Calculated properties

With DFT-r2SCAN, we obtain for CsKO2 in C2/c a static dielectric constant κ of 8.0.

With DFT-PBEsol, we obtain for Cl6Li2RbY in R-3, No. 148 (pressurized to 4 GPa) a static dielectric constant κ of 6.6.

Calculations on CsK2O4RbZn2 in Amm2, No. 38 with r2SCAN+D3(BJ) yield a static dielectric constant κ of 7.5.

Calculations on As5BaCa8P in P1, No. 1 with DFT-PBEsol yield a static dielectric constant κ of 16.5.

As measured, unstrained AlBiO3 (rhombohedral, R3c) has a static permittivity of 94.2 (ceramic, 298 K). Calculations on rhombohedral AlBiO3 in R3c, No. 161 ((11-20) biaxial strain, ε = +2.4%) with DFT-r2SCAN (remark: doubtful: two programs disagree under PBEsol) yield a static dielectric constant κ of 36.2.

Calculations on Be2F5Rb in C2, No. 5 with r2SCAN+D4 yield a static dielectric constant κ of 4.4.

With DFT-PBEsol, we obtain for orthorhombic BaSi2 in Pnma (remark: doubtful) a static dielectric constant κ of 20.4.

Calculations on In2AlGaB2N6 in P1 with DFT-PBEsol yield a static dielectric constant κ of 11.9.

With r2SCAN+D3(BJ)-ATM, we obtain for Ag2BrCl3Na2 in P4/mmm, No. 123 a static dielectric constant κ of 9.0.

Calculations on K2ZrH6 in P-62m with DFT-r2SCAN yield a static dielectric constant κ of 7.2.

In experiments on unstrained GaP (cubic, F-43m), the static permittivity is 11.1. With DFT-r2SCAN, we obtain for wurtzite GaP in P63mc (+0.5% biaxial strain in the (11-20) plane) a static dielectric constant κ of 11.2.

Calculations on AgAs4Ba4Li3 in Imm2, No. 44 (constrained to the Ba4Li3AgP4 lattice) with DFT-PBEsol (remark: doubtful) yield a static dielectric constant κ of 25.2.

With r2SCAN+D3(BJ)-ATM, we obtain for AsMgNaO4 in I-4, No. 82 (pressurized to 20 GPa) a static dielectric constant κ of 5.2.

With DFT-r2SCAN, we obtain for Mg2AgInSe4 in I-42m (at 4 GPa) a static dielectric constant κ of 7.8.

Calculations on ScGa2N3 in Imm2 with DFT-r2SCAN yield a static dielectric constant κ of 11.1.

With DFT-PBEsol, we obtain for LaO6SbZr in P312, No. 149 a static dielectric constant κ of 19.2.